DFT results

crystal & symmetry & system & functional & shortest helium-molybdenum distance [angstrom] & shortest helium-silicon distance [angstrom] \\
\hline
Mo3Si & Pm-3n & interstitial He, another low site, He next to 3 Mo and 1 Si, 1.66 Å from the nearest ideal Si site & r2SCAN meta-GGA & 1.89 & 2.04 \\